With r2SCAN, we obtain for Ru diffusion in bulk bcc Mo (remark: this method missed its lab check) a vacancy-mediated migration barrier of substitutional Ru on Mo sites, as an Ru–vacancy pair of 1.24 eV.
Calculations on (CH3)3CNH2* → CH3C(CH2)(CH3)NH2* + H* on Ru(0001) precovered with 7.9 CO/nm² (in-plane cell area 1.02 nm²) with r2SCAN+rVV10//rev-vdW-DF2 (remark: the same calculation in rev-vdW-DF2 missed its lab check on clean surfaces' barriers; any barrier to entering the layer is left out) yield a transition-state energy referenced to the vapour-phase reactant of -1.48 eV.
With ωB97M-V/C-PCM//B3LYP-D4 with no outer waters and a literature proton hydration energy, we obtain for the aqueous half-reaction [Co(C10H12N2O8)]⁻ + H2O + e⁻ ⇌ [Co(C10H12N2O8)(H2O)]²⁻ (ligand, in any protonation state: ethylenediaminetetraacetate) (remark: the same calculation in ωB97M-V/SMD missed its lab check) a standard electrode potential relative to the standard hydrogen electrode (SHE) of 0.19 V.
Calculations on a W(Ga) center in zinc-blende gallium arsenide (space group F-43m) (most stable geometry for each charge state) with HSE06 (remark: the spin is unsure) yield a (+1/0) defect level above the top of the valence band of 0.93 eV, a pressure coefficient of the (+1/0) transition level relative to the valence band maximum of -13 meV/GPa and a pressure coefficient of E_C − ε(+1/0) of 130 meV/GPa.
With r2SCAN+rVV10, we obtain for the reaction Sn(NH2)* + F* + NH3(g) → Sn(NH2)2* + HF(g) at a top Sn atom (originally bonded to 5 O and 1 F) on fluorinated rutile SnO2 (110) facet with 9.3 × 10¹⁴ F atoms/cm² (surface area of 1.29 nm² per cell) (remark: not checked against measurements; a state may be metastable; sensitive to the slab's thickness) a ΔE_uptake of the ligand of 2.18 eV.
Calculations on the splitting of surface-bound HCOOH into surface-bound COOH and one hydrogen adatom on iridium (211) precovered with methylcyclopentadienyl at an areal density of 1.6 nm⁻² (in-plane cell area 1.82 nm²) with r2SCAN+rVV10//rev-vdW-DF2 (remark: the same calculation in rev-vdW-DF2 missed its lab check on clean surfaces' barriers; the clean surface's cell may differ in width; the clean surface's value is doubtful) yield a TS energy shift, covered minus clean surface, gas-referenced of 0.06 eV.
With optB88-vdW//rev-vdW-DF2, we obtain for AlI3(ads) on (Al,Rh)-terminated RhAl(110) with I preadsorbed at 4.9 nm⁻² (in-plane cell area 1.01 nm²) (remark: the same calculation in rev-vdW-DF2 missed its lab check on clean surfaces; an adsorbed state may be short-lived) an adsorption energy, with more negative values meaning stronger binding of -0.65 eV.
Calculations on an O vacancy near the interface of amorphous La2O3 on amorphous HfO2 (2.3 Å into the amorphous La2O3 from interface 1, at a site bonded to 4 La) with HSE06 (remark: one site in one model; this method missed its lab check) yield a one third of the trace of the 139La hyperfine tensor A, atom with the most spin, charge state -1 of 71.6 MHz.